{"compound": "LuGaWO6", "space_group": "P312, No. 149", "method": "r2SCAN+rVV10", "net magnetic moment μ [μB per atom]": 0.00}
{"compound": "Ti2MoB6", "space_group": "P6/mmm", "method": "PBE", "atomic volume [A^3/atom]": 8.6}